DFT results

## Ba$_{2}$SrCaS$_{4}$ (Cmmm, #65)
PBEsol results
remark: doubtful
direction-averaged hole mass m$_{h}$ (harmonic mean): 0.513 m_e